First-principles data

r²SCAN predicts that LiVIrGa in F-43m has an enthalpy of formation of -0.58 eV atom⁻¹.